When Mg2Zn3O5 (Imm2) is calculated with PBEsol, the unit-cell edge length a is 3.244 Å, the b-axis lattice constant is 16.18 Å, the lattice parameter c is 4.516 Å, the mass per unit volume is 4.552 g/cm^3, the average nearest-neighbor distance ⟨d_NN⟩ is 1.970 Å and the minimum first-shell coordination distance d_min of Mg is 1.965 Å.